First-principles data

## amorphous phase of InGaZnO₄ (270 K/ps quench), O atom (bonded to 2 Ga and 2 Zn; 3.88 Å from the defect) at an O vacancy (charge +2; the missing O was bonded to 2 In and 2 Zn; nearest metals In at 2.4 Å, Zn at 2.4 Å, In at 2.4 Å, Zn at 2.5 Å and Zn at 3.2 Å)
DFT-r2SCAN results
remark: such values missed their lab check; a learned potential made the glass
C_Q(¹⁷O): 2.70 MHz
asymmetry parameter of the nuclear quadrupole interaction: 0.41